compound, space group, theory, result
CrAu3, Pmmn, DFT-r2SCAN, ρλ along the worst axis 26.1 ×10⁻¹⁶ Ω m²
RbTaCl6, C2/c, r2SCAN+rVV10, electron mass 5° off the a-axis 3.9 mₑ; me* perpendicular to that axis 2.8 mₑ
TaNbRuRh, I-4m2, DFT-r2SCAN, occupation n_5d per Ta atom 3.8; EF-referenced center of mass of the occupied Ta 5d partial DOS -2.78 eV; occupation n_4d per Nb atom 4.1; EF-referenced center of mass of the occupied Nb 4d partial DOS -2.74 eV; occupation n_4d per Ru atom 7.3; EF-referenced center of mass of the occupied Ru 4d partial DOS -2.77 eV
HfTi6Nb, Amm2, DFT-r2SCAN, Bader volume averaged over Hf sites 22.7 Å^3; Bader volume averaged over Ti sites 15.6 Å^3; Bader volume averaged over Nb sites 27.9 Å^3
NiPt2F8, C2/m, r2SCAN+U, ∂Eg/∂p 2.0 meV/GPa; calculated ∂Eg/∂(ln V) -0.11 eV; calculated logarithmic volume derivative of the minimum direct bandgap -0.68 eV; d ln M/d ln V 0.19; bulk modulus −V(∂P/∂V) 56.6 GPa
HfNb4In, Cmmm, DFT-r2SCAN, spectral width of the indefinite-permittivity range 0.00 eV; average interband dielectric loss factor ε″ over the 800–2500 nm band 56
LaMgAu2Ga2, P-3m1, DFT-r2SCAN, PDOS(EF) of lanthanum 5d orbitals per eV per atom of La 1.05; PDOS(EF) of lanthanum 4f orbitals per eV per atom of La 0.091; PDOS(EF) of gold 5d orbitals per eV per atom of Au 0.10; PDOS(EF) of gallium 4s orbitals per eV per atom of Ga 0.026; PDOS(EF) of gallium 4p orbitals per eV per atom of Ga 0.56
Sr4GaTaO8, Cmmm, DFT-r2SCAN, occupation n_2p per O atom 5.1; occupied O 2p band centre relative to the VBM -1.94 eV
CaPtGa3, Cmcm, DFT-r2SCAN, EFG Vzz (Ca) -1.29 ×10²¹ V/m²; EFG asymmetry (Ca) 0.40; absolute value of the nuclear quadrupole coupling constant of calcium 1.27 MHz; position of the highest-frequency peak in the calcium NQR spectrum 0.268 MHz
SrPb2PuO6, C2/m, DFT-HSE06, calculated lowest direct bandgap 2.75 eV
K3Eu(PO4)2, P2_1/m, r2SCAN shifted to the HSE06 gap, index of refraction at 21° to the a-axis for a wavelength of 589 nm 1.66; nb(589 nm) 1.67; principal refractive index at 589 nm (axis inclined 20° to c) 1.76
Rb2KRuOF5, I4mm, DFT-r2SCAN, electron band mass 26.00 mₑ